DFT results

the gas-phase dissociative electron attachment e⁻ + NbFCl2 → NbCl2 + F⁻; B2GP-PLYP-D3(BJ)//ωB97X-D3(BJ) (remark: not checked against measurements); thermochemical threshold energy at 0 K 2.46 eV
the gas-phase ion-pair formation e⁻ + CS → C⁻ + S⁺ + e⁻; r2SCAN-D4//ωB97X-D3(BJ) (remark: not checked against measurements); thermochemical threshold energy at 0 K 16.11 eV